Calculated properties

formula  case  theory  remark  result
amorphous Ga-Zn-O with Ga:Zn = 5:1  O atom (bonded to 4 Ga at 1.88 to 2.04 Å), non-defective cell, melt-quench realization 3  HSE06 on r2SCAN geometries  such values missed their lab check; a learned potential made the glass; the sign means little, as η is near 1  quadrupole coupling C_Q of ¹⁷O 2.73 MHz
amorphous phase of In-Ga-Zn-O with 2:1:2 cation stoichiometry  O atom (bonded to 1 In, 1 Ga and 1 Zn; 2.65 Å from the defect) at an O vacancy with one H 2.3 Å away (charge -1; as H on metal; the missing O was bonded to 2 In and 1 Zn; the metals nearest to the vacant site are In at 1.6 Å, In at 1.8 Å, Zn at 2.3 Å, Zn at 2.8 Å and Zn at 3.3 Å)  HSE06 on r2SCAN geometries  such values missed their lab check; a learned potential made the glass; metals trap two of the electrons, and in HSE06 such forms are almost never as stable as charge +1  quadrupole coupling C_Q of ¹⁷O 4.67 MHz
amorphous Ga-Zn-O with Ga:Zn = 1:1  O atom (bonded to 1 Ga and 3 Zn; 3.91 Å from the defect) at an O vacancy holding one H (charge -1; as H on metal; the missing O was bonded to 2 Ga and 1 Zn; nearest metals Ga at 1.4 Å, Ga at 2.0 Å, Zn at 2.0 Å, Ga at 3.3 Å and Ga at 3.5 Å)  HSE06 on r2SCAN geometries  such values missed their lab check; a learned potential made the glass; metals trap two of the electrons; includes a lasting rearrangement of the glass  quadrupole coupling C_Q of ¹⁷O -3.14 MHz
amorphous In-Ga-O with In:Ga = 2:1  O atom (bonded to 3 In; 2.88 Å from the defect) at an O vacancy holding one H (charge -1; as H on metal; the missing O was bonded to 2 In and 1 Ga; nearest metals Ga at 1.8 Å, In at 2.0 Å, In at 2.4 Å, In at 3.4 Å and In at 3.5 Å)  LAK on r2SCAN geometries  such values missed their lab check; a learned potential made the glass; it may ionize in a larger cell; metals trap two of the electrons, and in HSE06 such forms are almost never as stable as charge +1; includes a lasting rearrangement of the glass  quadrupole coupling C_Q of ¹⁷O 4.46 MHz
amorphous In-Zn-O with In:Zn = 1:5  O atom (bonded to 1 In and 3 Zn at 1.96 to 2.35 Å), non-defective cell, melt-quench realization 6  r2SCAN meta-GGA  such values missed their lab check; a learned potential made the glass  quadrupole coupling C_Q of ¹⁷O -1.59 MHz; field-gradient asymmetry η 0.67
amorphous Ga-Zn-O with Ga:Zn = 2:1  O atom (bonded to 2 Ga and 1 Zn; 3.02 Å from the defect) at interstitial H (charge +1; as a hydroxyl; nearest metals Ga at 2.3 Å, Zn at 2.5 Å, Zn at 2.5 Å, Ga at 2.9 Å and Ga at 3.1 Å)  r2SCAN meta-GGA  such values missed their lab check; a learned potential made the glass  quadrupole coupling C_Q of ¹⁷O 5.21 MHz; field-gradient asymmetry η 0.41
amorphous In-Ga-Zn oxide (In:Ga:Zn = 3:1:1)  O atom (bonded to 1 In, 1 Ga and 1 Zn; 2.37 Å from the defect) at an O vacancy (charge 0; the missing O was bonded to 1 In and 2 Ga; nearest metals In at 1.4 Å, Ga at 1.8 Å, Ga at 2.3 Å, In at 3.5 Å and In at 3.5 Å)  LAK on r2SCAN geometries  such values missed their lab check; a learned potential made the glass; it may ionize in a larger cell; the sign means little, as η is near 1  quadrupole coupling C_Q of ¹⁷O -3.07 MHz
amorphous phase of In-Ga-Zn-O with 2:3:1 cation stoichiometry  O atom (bonded to 2 Ga; to 3 Ga without the defect; 1.68 Å from the defect) at interstitial H (charge -1; as a hydroxyl; nearest metals Ga at 2.3 Å, Zn at 2.5 Å, In at 2.6 Å, Ga at 3.1 Å and In at 3.1 Å)  LAK on r2SCAN geometries  such values missed their lab check; a learned potential made the glass; metals trap two of the electrons, and in HSE06 such forms are almost never as stable as charge +1; includes a lasting rearrangement of the glass  quadrupole coupling C_Q of ¹⁷O -4.21 MHz
amorphous Ga-Zn-O with Ga:Zn = 1:5  O atom (bonded to 3 Ga; 2.74 Å from the defect) at an O vacancy holding two H (charge 0; as two H on metals; the missing O was bonded to 2 Ga and 1 Zn; nearest metals Ga at 1.8 Å, Zn at 2.0 Å, Ga at 2.8 Å, Zn at 3.2 Å and Zn at 3.3 Å)  HSE06 on r2SCAN geometries  such values missed their lab check; a learned potential made the glass; includes a lasting rearrangement of the glass  quadrupole coupling C_Q of ¹⁷O 5.23 MHz
amorphous phase of In-Ga-Zn-O with 1:3:6 cation stoichiometry  O atom (bonded to 1 Ga and 2 Zn; 2.96 Å from the defect) at interstitial H (charge -1; as a hydroxyl; nearest metals Zn at 2.6 Å, Zn at 2.6 Å, Zn at 2.6 Å, Ga at 2.6 Å and Zn at 2.8 Å)  HSE06 on r2SCAN geometries  such values missed their lab check; a learned potential made the glass; it may ionize in a larger cell; metals trap two of the electrons, and in HSE06 such forms are almost never as stable as charge +1; includes a lasting rearrangement of the glass  quadrupole coupling C_Q of ¹⁷O 4.90 MHz
non-crystalline InGaZnO₄ formed by cooling at 270 kelvin per picosecond  O atom (bonded to 3 In and 1 Zn; 3.08 Å from the defect) at an O vacancy with one H 4.0 Å away (charge +1; as H on metal; the missing O was bonded to 1 In and 2 Zn; the metals nearest to the vacant site are Zn at 1.8 Å, In at 2.2 Å, Zn at 2.3 Å, In at 2.8 Å and Ga at 3.1 Å)  HSE06 on r2SCAN geometries  such values missed their lab check; a learned potential made the glass; includes a lasting rearrangement of the glass; the sign means little, as η is near 1  quadrupole coupling C_Q of ¹⁷O -2.08 MHz
amorphous phase of In-Ga-Zn-O with 4:1:1 cation stoichiometry  O atom (bonded to 3 In and 1 Ga at 1.89 to 2.54 Å), non-defective cell, melt-quench realization 6  r2SCAN meta-GGA  such values missed their lab check; a learned potential made the glass  quadrupole coupling C_Q of ¹⁷O -3.16 MHz; field-gradient asymmetry η 0.19
amorphous phase of In-Ga-Zn-O with 10:1:1 cation stoichiometry  O atom (bonded to 3 In and 1 Zn; 3.61 Å from the defect) at interstitial H (charge +1; as a hydroxyl; nearest metals In at 2.6 Å, In at 2.6 Å, Zn at 2.7 Å, In at 2.8 Å and In at 3.3 Å)  r2SCAN meta-GGA  such values missed their lab check; a learned potential made the glass  quadrupole coupling C_Q of ¹⁷O 4.01 MHz; field-gradient asymmetry η 0.86
amorphous In-Ga oxide (In:Ga = 1:2)  O atom (bonded to 1 In and 2 Ga; 3.32 Å from the defect) at an O vacancy (charge +2; the missing O was bonded to 3 Ga; nearest metals Ga at 2.2 Å, Ga at 2.6 Å, Ga at 2.6 Å, Ga at 3.1 Å and Ga at 3.2 Å)  LAK on r2SCAN geometries  such values missed their lab check; a learned potential made the glass; includes a lasting rearrangement of the glass  quadrupole coupling C_Q of ¹⁷O 4.87 MHz
amorphous In-Ga-O with In:Ga = 1:1  O atom (bonded to 3 In; 2.99 Å from the defect) at an O vacancy (charge +2; the missing O was bonded to 2 In and 2 Ga; nearest metals Ga at 2.0 Å, Ga at 2.1 Å, In at 2.4 Å, In at 2.5 Å and Ga at 3.2 Å)  LAK on r2SCAN geometries  such values missed their lab check; a learned potential made the glass  quadrupole coupling C_Q of ¹⁷O 3.98 MHz
amorphous Ga-Zn-O with Ga:Zn = 1:2  O atom (bonded to 2 Ga and 1 Zn at 1.84 to 1.93 Å), non-defective cell, melt-quench realization 6  r2SCAN meta-GGA  such values missed their lab check; a learned potential made the glass  quadrupole coupling C_Q of ¹⁷O 5.78 MHz; field-gradient asymmetry η 0.57
amorphous In-Ga-O with In:Ga = 1:5  O atom (bonded to 3 Ga; 3.08 Å from the defect) at an O vacancy (charge 0; the missing O was bonded to 3 Ga; nearest metals Ga at 1.4 Å, Ga at 1.7 Å, Ga at 2.1 Å, Ga at 3.1 Å and Ga at 3.6 Å)  HSE06 on r2SCAN geometries  such values missed their lab check; a learned potential made the glass  quadrupole coupling C_Q of ¹⁷O 5.84 MHz
amorphous In2O3  O atom (bonded to 4 In at 2.13 to 2.28 Å) (the lower in coupling of 2 such), defect-free, quenched sample 7  HSE06 on r2SCAN geometries  such values missed their lab check; a learned potential made the glass  quadrupole coupling C_Q of ¹⁷O -2.40 MHz
amorphous phase of In-Ga-Zn-O with 1:1:2 cation stoichiometry  O atom (bonded to 2 Ga and 1 Zn; 3.90 Å from the defect) at an O vacancy holding one H (charge -1; as H on metal; the missing O was bonded to 1 In, 1 Ga and 2 Zn; nearest metals In at 1.6 Å, Ga at 1.6 Å, Zn at 2.5 Å, Ga at 2.9 Å and Zn at 2.9 Å)  HSE06 on r2SCAN geometries  such values missed their lab check; a learned potential made the glass; metals trap two of the electrons, and in HSE06 such forms are almost never as stable as charge +1  quadrupole coupling C_Q of ¹⁷O 5.54 MHz
amorphous In-Zn oxide (In:Zn = 1:2)  O atom (bonded to 2 In and 2 Zn; 3.90 Å from the defect) at interstitial H (charge -1; as a hydroxyl; nearest metals Zn at 2.3 Å, Zn at 2.5 Å, In at 2.6 Å, In at 2.6 Å and In at 2.8 Å)  LAK on r2SCAN geometries  such values missed their lab check; a learned potential made the glass; it may ionize in a larger cell; metals trap two of the electrons, and in HSE06 such forms are almost never as stable as charge +1; includes a lasting rearrangement of the glass  quadrupole coupling C_Q of ¹⁷O 2.56 MHz
amorphous Ga₂O₃  O atom (bonded to 3 Ga; 2.86 Å from the defect) at an O vacancy holding one H (charge +1; as H on metal; the missing O was bonded to 3 Ga; nearest metals Ga at 1.6 Å, Ga at 2.8 Å, Ga at 3.0 Å, Ga at 3.1 Å and Ga at 3.3 Å)  LAK on r2SCAN geometries  such values missed their lab check; a learned potential made the glass  quadrupole coupling C_Q of ¹⁷O 4.51 MHz
amorphous phase of In-Ga-Zn-O with 3:2:1 cation stoichiometry  O atom (bonded to 3 In at 2.06 to 2.13 Å), non-defective cell, melt-quench realization 6  HSE06 on r2SCAN geometries  such values missed their lab check; a learned potential made the glass  quadrupole coupling C_Q of ¹⁷O 5.75 MHz
amorphous In-Ga oxide (In:Ga = 3:1)  O atom (bonded to 3 In and 1 Ga; 3.50 Å from the defect) at an O vacancy (charge +2; the missing O was bonded to 2 In and 1 Ga; nearest metals Ga at 2.3 Å, In at 2.5 Å, In at 2.5 Å, Ga at 2.6 Å and In at 2.9 Å)  r2SCAN meta-GGA  such values missed their lab check; a learned potential made the glass  quadrupole coupling C_Q of ¹⁷O 5.05 MHz; field-gradient asymmetry η 0.57
amorphous In-Zn oxide (In:Zn = 2:1)  O atom (bonded to 3 In and 1 Zn; 2.71 Å from the defect) at an O vacancy holding one H (charge -1; as H on metal; the missing O was bonded to 2 In and 2 Zn; nearest metals Zn at 2.1 Å, Zn at 2.2 Å, In at 2.5 Å, In at 2.5 Å and In at 3.2 Å)  LAK on r2SCAN geometries  such values missed their lab check; a learned potential made the glass; the structure isn't a minimum in HSE06; it may ionize in a larger cell; metals trap two of the electrons, and in HSE06 such forms are almost never as stable as charge +1; includes a lasting rearrangement of the glass  quadrupole coupling C_Q of ¹⁷O -1.72 MHz